Relaxed structures from a DFT study of interstitial Na at the 30° Shockley partial in C (Fd-3m)

They can include metastable forms and reference structures, such as a clean host or a free molecule. Learned potentials proposed many of the starting structures, and made any amorphous part.

The host after the guest has left (C576), relaxed in r2SCAN:
576
Lattice="13.4648 -12.3769 0.6472 12.7765 12.3769 -0.4994 0 0 10.0687" pbc="T T T"
C 15.181 3.863 -0.055
C 7.87 4.337 -0.135
C 16.621 4.386 -0.09
C 7.878 5.884 -0.136
C 16.612 5.916 -0.092
C 9.349 6.411 -0.077
C 18.057 6.433 -0.135
C 9.403 1.78 -0.021
C 13.773 1.802 -0.004
C 10.849 2.307 -0.017
C 10.818 3.847 -0.049
C 12.271 4.366 -0.042
C 12.263 5.906 -0.043
C 13.716 6.421 -0.044
C 9.376 7.96 -0.045
C 13.726 7.961 -0.024
C 10.843 8.478 -0.009
C 15.175 8.472 -0.038
C 10.896 10.025 0.049
C 15.197 10.011 0.001
C 8.115 -0.293 0.132
C 9.507 0.236 0.073
C 12.35 10.543 0.059
C 8.141 -1.855 0.202
C 18.409 -4.359 0.315
C 6.737 -3.942 0.308
C 6.735 -2.455 0.301
C 20.062 -2.402 0.319
C 5.282 -4.429 0.371
C 19.933 -3.921 0.458
C 3.853 -1.859 0.472
C 3.885 -0.281 0.566
C 2.505 0.252 0.631
C 21.479 -1.819 0.674
C 2.629 1.817 0.748
C 25.884 -0.264 0.778
C 24.463 0.265 0.816
C 4.13 2.318 0.81
C 21.528 -0.237 0.891
C 4.163 3.864 0.87
C 21.669 2.383 0.988
C 21.683 3.908 1.002
C 5.647 4.356 0.99
C 20.236 1.893 1.092
C 17.355 3.873 1.148
C 18.79 4.408 1.094
C 18.784 5.929 1.097
C 7.142 6.418 1.089
C 6.026 -0.437 1.203
C 18.918 -0.237 1.226
C 7.183 1.743 1.161
C 15.951 1.809 1.217
C 8.641 2.289 1.196
C 13.035 2.314 1.248
C 17.381 2.33 1.165
C 8.614 3.833 1.158
C 13.005 3.854 1.222
C 10.077 4.358 1.194
C 14.451 4.372 1.207
C 10.074 5.903 1.194
C 14.441 5.909 1.205
C 11.536 6.42 1.218
C 15.888 6.424 1.182
C 11.553 7.964 1.245
C 15.893 7.955 1.197
C 14.58 -0.255 1.301
C 11.655 0.251 1.322
C 16.013 0.266 1.262
C 11.593 1.794 1.261
C 13.011 8.478 1.252
C 13.048 10.022 1.299
C 14.499 10.538 1.293
C 11.75 -10.543 1.391
C 13.207 -10.027 1.391
C 13.241 -8.484 1.43
C 14.705 -7.972 1.447
C 11.79 -4.375 1.442
C 13.237 -3.858 1.427
C 13.203 -2.317 1.384
C 17.631 -2.303 1.395
C 10.285 -1.816 1.409
C 14.653 -1.797 1.362
C 19.093 -1.771 1.374
C 10.225 -0.273 1.354
C 7.346 0.201 1.352
C 20.228 0.414 1.436
C 10.351 -7.961 1.467
C 10.355 -6.428 1.475
C 14.717 -6.427 1.461
C 11.802 -5.913 1.454
C 16.183 -5.915 1.492
C 16.178 -4.366 1.47
C 8.886 -3.884 1.49
C 17.648 -3.846 1.507
C 8.859 -2.346 1.459
C 6.009 -1.91 1.55
C 19.128 -6.456 1.638
C 7.457 -5.938 1.553
C 7.451 -4.418 1.551
C 4.559 -3.916 1.656
C 4.574 -2.393 1.674
C 20.627 -4.408 1.75
C 4.738 0.214 1.799
C 22.109 -3.891 1.851
C 22.16 -2.342 1.92
C 1.785 -0.27 1.874
C 0.366 0.259 1.912
C 23.641 -1.829 1.964
C 23.746 -0.26 2.062
C 22.363 0.269 2.119
C 4.865 1.766 2.065
C 22.39 1.85 2.198
C 6.387 2.246 2.312
C 19.506 2.442 2.337
C 6.388 3.823 2.301
C 19.504 3.931 2.337
C 20.96 4.42 2.283
C 18.101 1.839 2.418
C 7.864 4.348 2.381
C 16.625 4.381 2.422
C 7.865 5.909 2.379
C 16.614 5.914 2.421
C 9.337 6.423 2.44
C 18.059 6.431 2.38
C 16.732 -0.244 2.539
C 18.128 0.27 2.469
C 9.394 1.779 2.5
C 13.777 1.801 2.509
C 10.845 2.305 2.501
C 15.214 2.321 2.48
C 10.815 3.848 2.469
C 15.184 3.86 2.458
C 12.269 4.366 2.476
C 12.262 5.907 2.475
C 13.716 6.422 2.473
C 9.352 7.975 2.471
C 13.727 7.963 2.494
C 10.825 8.484 2.51
C 15.179 8.475 2.479
C 15.21 10.016 2.517
C 13.913 -10.55 2.638
C 15.396 -2.313 2.641
C 12.459 -1.805 2.634
C 16.851 -1.785 2.627
C 12.403 -0.261 2.583
C 9.467 0.238 2.604
C 13.835 0.258 2.555
C 10.863 10.028 2.566
C 12.332 10.545 2.579
C 11.048 -10.017 2.675
C 15.387 -10.034 2.661
C 11.071 -8.477 2.707
C 15.425 -8.49 2.709
C 12.522 -7.966 2.698
C 12.53 -6.426 2.709
C 9.629 -5.92 2.746
C 13.986 -5.912 2.712
C 9.618 -4.388 2.735
C 13.974 -4.371 2.696
C 11.057 -3.866 2.7
C 15.431 -3.854 2.702
C 11.024 -2.326 2.664
C 8.118 -1.836 2.724
C 8.023 -0.302 2.66
C 16.902 -7.985 2.76
C 8.185 -6.439 2.787
C 16.916 -6.432 2.776
C 18.391 -4.356 2.83
C 6.718 -3.9 2.829
C 6.702 -2.355 2.822
C 18.389 -5.921 2.851
C 5.28 -4.42 2.888
C 19.872 -3.839 2.933
C 19.888 -2.278 2.885
C 3.888 -1.858 2.987
C 3.99 -0.3 3.07
C 2.551 0.248 3.131
C 21.408 -1.789 3.152
C 20.264 0.42 3.155
C 25.87 -0.263 3.308
C 21.579 -0.232 3.335
C 24.449 0.265 3.345
C 2.641 1.813 3.26
C 4.136 2.312 3.323
C 4.166 3.864 3.385
C 20.253 1.896 3.519
C 21.676 2.39 3.486
C 21.686 3.911 3.514
C 5.648 4.361 3.506
C 18.788 4.411 3.62
C 18.784 5.931 3.62
C 7.124 6.452 3.602
C 18.955 -0.204 3.719
C 7.161 1.738 3.688
C 15.943 1.815 3.737
C 8.632 2.287 3.715
C 17.371 2.345 3.686
C 8.606 3.838 3.674
C 13.004 3.854 3.736
C 17.35 3.881 3.668
C 10.072 4.361 3.71
C 14.45 4.372 3.721
C 10.067 5.91 3.709
C 14.441 5.908 3.72
C 11.531 6.422 3.733
C 15.886 6.423 3.696
C 15.891 7.953 3.714
C 14.566 -0.253 3.823
C 11.658 0.251 3.829
C 15.994 0.271 3.787
C 11.594 1.794 3.774
C 13.035 2.314 3.761
C 11.544 7.967 3.759
C 13.007 8.48 3.767
C 13.04 10.023 3.812
C 14.498 10.539 3.805
C 11.745 -10.544 3.913
C 13.204 -10.027 3.912
C 13.239 -8.484 3.949
C 13.233 -3.859 3.943
C 13.192 -2.317 3.899
C 10.286 -1.817 3.918
C 14.631 -1.798 3.879
C 10.231 -0.272 3.86
C 7.269 0.201 3.937
C 10.352 -7.96 3.983
C 14.703 -7.971 3.965
C 10.355 -6.428 3.992
C 14.715 -6.427 3.98
C 11.802 -5.913 3.972
C 16.18 -5.913 4.012
C 11.788 -4.376 3.958
C 16.171 -4.364 3.992
C 8.887 -3.884 4
C 17.638 -3.837 4.035
C 8.861 -2.346 3.969
C 17.598 -2.287 3.951
C 19.058 -1.728 4.002
C 7.457 -5.938 4.062
C 7.452 -4.418 4.057
C 19.122 -6.445 4.155
C 4.556 -3.919 4.178
C 4.564 -2.4 4.21
C 5.984 -1.905 4.16
C 20.595 -4.348 4.266
C 22.077 -3.865 4.368
C 22.091 -2.319 4.441
C 1.795 -0.27 4.38
C 4.658 0.221 4.382
C 0.374 0.259 4.419
C 23.595 -1.817 4.485
C 5.969 -0.433 4.526
C 23.687 -0.253 4.595
C 22.244 0.29 4.649
C 4.844 1.777 4.594
C 22.349 1.849 4.719
C 6.379 2.26 4.832
C 6.384 3.83 4.818
C 19.521 3.896 4.85
C 20.961 4.414 4.799
C 18.104 1.851 4.929
C 19.532 2.353 4.851
C 7.86 4.358 4.895
C 16.618 4.391 4.937
C 7.859 5.929 4.893
C 16.611 5.917 4.937
C 18.057 6.433 4.897
C 16.741 -0.228 5.041
C 18.183 0.328 4.978
C 9.402 1.78 5.012
C 13.769 1.804 5.025
C 10.848 2.308 5.015
C 15.203 2.328 4.995
C 10.816 3.849 4.983
C 15.178 3.865 4.973
C 12.269 4.367 4.991
C 12.261 5.908 4.99
C 9.332 6.433 4.954
C 13.715 6.422 4.988
C 9.342 7.987 4.986
C 13.724 7.961 5.009
C 10.818 8.488 5.022
C 15.174 8.472 4.995
C 15.197 10.011 5.034
C 12.446 -1.804 5.149
C 16.794 -1.776 5.138
C 12.389 -0.26 5.099
C 9.507 0.236 5.106
C 13.819 0.261 5.071
C 10.848 10.03 5.079
C 12.328 10.547 5.089
C 13.916 -10.55 5.152
C 11.032 -10.023 5.195
C 15.389 -10.035 5.176
C 11.064 -8.481 5.225
C 15.426 -8.49 5.224
C 12.519 -7.969 5.216
C 12.527 -6.428 5.227
C 13.982 -5.913 5.23
C 13.968 -4.372 5.214
C 11.053 -3.865 5.217
C 15.419 -3.851 5.22
C 11.016 -2.325 5.181
C 15.36 -2.306 5.152
C 8.141 -1.855 5.236
C 8.115 -0.293 5.165
C 16.902 -7.985 5.276
C 8.182 -6.437 5.304
C 16.914 -6.43 5.295
C 9.627 -5.92 5.263
C 9.614 -4.387 5.252
C 6.737 -3.942 5.341
C 6.735 -2.455 5.334
C 18.386 -5.914 5.373
C 5.282 -4.428 5.404
C 18.379 -4.345 5.359
C 19.844 -3.803 5.494
C 19.824 -2.233 5.531
C 3.853 -1.859 5.506
C 3.885 -0.28 5.599
C 21.344 -1.767 5.727
C 2.505 0.253 5.665
C 25.876 -0.263 5.812
C 2.629 1.818 5.782
C 4.131 2.32 5.845
C 21.492 -0.221 5.929
C 24.454 0.264 5.851
C 4.164 3.868 5.905
C 21.663 2.386 6.023
C 21.681 3.91 6.037
C 5.648 4.362 6.024
C 20.222 1.91 6.128
C 18.786 4.417 6.127
C 18.783 5.934 6.13
C 7.126 6.456 6.127
C 6.026 -0.437 6.237
C 7.183 1.744 6.194
C 15.933 1.828 6.248
C 8.64 2.291 6.226
C 17.358 2.372 6.194
C 8.612 3.838 6.185
C 17.344 3.894 6.179
C 10.075 4.361 6.223
C 14.449 4.373 6.239
C 10.07 5.909 6.222
C 14.44 5.91 6.238
C 11.533 6.422 6.247
C 15.887 6.425 6.214
C 15.892 7.956 6.229
C 14.554 -0.247 6.331
C 18.822 -0.134 6.274
C 15.977 0.288 6.292
C 11.591 1.794 6.294
C 13.033 2.315 6.28
C 13.003 3.855 6.254
C 11.547 7.967 6.272
C 13.008 8.479 6.281
C 13.042 10.023 6.326
C 14.497 10.538 6.321
C 11.745 -10.544 6.426
C 13.205 -10.028 6.426
C 13.179 -2.315 6.415
C 17.485 -2.265 6.429
C 10.284 -1.816 6.442
C 14.605 -1.794 6.391
C 10.224 -0.273 6.387
C 7.347 0.202 6.386
C 11.653 0.252 6.355
C 13.239 -8.485 6.465
C 10.349 -7.961 6.502
C 14.703 -7.972 6.482
C 10.353 -6.428 6.509
C 14.713 -6.428 6.497
C 11.8 -5.914 6.489
C 16.178 -5.913 6.53
C 11.785 -4.376 6.475
C 16.163 -4.364 6.513
C 8.886 -3.883 6.524
C 13.227 -3.858 6.46
C 8.859 -2.346 6.492
C 20.194 0.436 6.475
C 7.457 -5.935 6.587
C 7.452 -4.417 6.585
C 17.622 -3.824 6.55
C 6.01 -1.91 6.583
C 18.84 -1.631 6.583
C 19.125 -6.443 6.674
C 4.56 -3.916 6.69
C 4.574 -2.393 6.707
C 20.605 -4.329 6.817
C 4.738 0.214 6.832
C 22.084 -3.864 6.893
C 1.784 -0.27 6.906
C 0.365 0.26 6.945
C 22.084 -2.326 6.985
C 23.606 -1.82 7.004
C 23.732 -0.258 7.097
C 4.866 1.766 7.099
C 22.345 0.266 7.159
C 22.382 1.85 7.234
C 6.387 2.246 7.344
C 6.389 3.82 7.332
C 20.959 4.425 7.318
C 18.066 1.901 7.445
C 19.495 2.462 7.371
C 19.502 3.944 7.372
C 7.867 4.344 7.405
C 7.873 5.899 7.405
C 18.059 6.433 7.416
C 18.063 0.395 7.476
C 9.394 1.779 7.532
C 13.772 1.805 7.546
C 10.846 2.305 7.534
C 15.206 2.329 7.517
C 10.815 3.847 7.501
C 15.18 3.866 7.494
C 12.27 4.366 7.508
C 16.62 4.389 7.46
C 12.262 5.907 7.506
C 16.612 5.918 7.458
C 9.343 6.42 7.468
C 13.716 6.422 7.505
C 9.364 7.972 7.502
C 13.727 7.963 7.525
C 10.834 8.483 7.537
C 15.179 8.474 7.511
C 15.21 10.016 7.548
C 16.717 -1.773 7.631
C 12.397 -0.259 7.62
C 16.682 -0.205 7.562
C 9.467 0.238 7.637
C 13.825 0.263 7.592
C 10.876 10.029 7.592
C 12.338 10.545 7.603
C 13.912 -10.549 7.671
C 11.044 -10.019 7.71
C 15.387 -10.033 7.695
C 11.068 -8.478 7.742
C 15.426 -8.489 7.743
C 12.52 -7.967 7.733
C 12.527 -6.428 7.744
C 13.981 -5.914 7.747
C 13.964 -4.373 7.732
C 11.055 -3.865 7.736
C 15.41 -3.851 7.737
C 11.02 -2.325 7.701
C 15.325 -2.303 7.669
C 12.45 -1.803 7.671
C 8.024 -0.302 7.694
C 16.903 -7.984 7.794
C 8.185 -6.437 7.822
C 16.917 -6.429 7.812
C 9.628 -5.919 7.781
C 9.617 -4.388 7.77
C 8.118 -1.836 7.758
C 18.394 -5.917 7.889
C 5.279 -4.419 7.923
C 18.405 -4.347 7.888
C 6.718 -3.899 7.864
C 6.702 -2.354 7.856
C 3.888 -1.858 8.02
C 19.913 -3.856 8.121
C 3.99 -0.301 8.103
C 2.551 0.247 8.164
C 20.25 0.429 8.153
C 21.456 -1.792 8.33
C 18.898 -1.624 8.26
C 25.871 -0.263 8.337
C 2.641 1.812 8.293
C 21.567 -0.231 8.395
C 24.449 0.266 8.378
C 4.135 2.31 8.356
C 4.167 3.86 8.418
C 20.248 1.9 8.546
C 21.673 2.391 8.519
C 21.685 3.912 8.548
C 5.649 4.352 8.539
C 18.908 -0.158 8.603
C 7.156 6.391 8.644
C 20.057 -2.357 8.7
C 7.162 1.736 8.721
C 8.634 2.284 8.747
C 17.366 2.358 8.728
C 8.611 3.83 8.706
C 17.347 3.888 8.713
C 10.077 4.356 8.742
C 18.787 4.415 8.658
C 10.075 5.901 8.741
C 18.784 5.933 8.657
C 15.886 6.423 8.734
C 15.891 7.953 8.749
C 17.564 -2.262 8.836
C 15.986 0.28 8.825
C 11.594 1.795 8.811
C 15.939 1.823 8.779
C 13.035 2.315 8.799
C 13.004 3.855 8.773
C 14.45 4.373 8.758
C 14.44 5.909 8.756
C 11.537 6.419 8.765
C 11.554 7.963 8.791
C 13.013 8.478 8.799
C 13.049 10.021 8.842
C 14.502 10.538 8.836
C 11.745 -10.543 8.946
C 13.204 -10.027 8.945
C 13.187 -2.315 8.944
C 14.62 -1.794 8.921
C 10.232 -0.271 8.896
C 14.561 -0.249 8.865
C 11.658 0.252 8.866
C 13.239 -8.484 8.983
C 10.351 -7.96 9.018
C 14.704 -7.971 8.999
C 10.355 -6.428 9.027
C 14.715 -6.426 9.013
C 11.801 -5.913 9.007
C 16.182 -5.91 9.044
C 11.787 -4.375 8.995
C 16.172 -4.358 9.023
C 8.887 -3.883 9.036
C 13.23 -3.858 8.981
C 17.64 -3.822 9.046
C 8.861 -2.346 9.005
C 10.286 -1.816 8.956
C 7.269 0.2 8.971
C 7.457 -5.937 9.097
C 7.452 -4.417 9.092
C 19.132 -6.464 9.189
C 4.555 -3.919 9.213
C 4.564 -2.4 9.244
C 5.984 -1.906 9.194
C 20.654 -4.472 9.33
C 22.133 -3.901 9.413
C 1.797 -0.271 9.412
C 4.658 0.22 9.416
C 22.234 -2.328 9.504
C 23.664 -1.825 9.527
C 0.377 0.258 9.451
C 5.969 -0.434 9.56
C 23.702 -0.253 9.628
C 4.844 1.774 9.628
C 22.251 0.294 9.686
C 22.353 1.851 9.754
C 20.962 4.412 9.834
C 6.38 2.255 9.866
C 19.539 2.341 9.884
C 6.387 3.82 9.853
C 19.523 3.89 9.885
C 18.22 0.266 9.982
C 18.124 1.819 9.958
C 15.208 2.325 10.036
C 16.872 -1.771 10.141
C 12.394 -0.261 10.139
C 16.772 -0.242 10.07
C 13.826 0.259 10.112
C 13.918 -10.55 10.185
C 11.035 -10.022 10.228
C 15.39 -10.036 10.209
C 13.974 -4.369 10.248
C 11.019 -2.325 10.22
C 15.402 -2.308 10.183
C 12.453 -1.804 10.191
C 11.065 -8.48 10.26
C 15.427 -8.491 10.258
C 12.52 -7.968 10.25
C 16.903 -7.988 10.309
C 8.182 -6.438 10.339
C 12.529 -6.427 10.261
C 16.918 -6.433 10.325
C 9.627 -5.92 10.298
C 13.986 -5.912 10.264
C 9.615 -4.387 10.288
C 11.054 -3.865 10.254
C 15.432 -3.85 10.252
C 18.393 -5.926 10.398
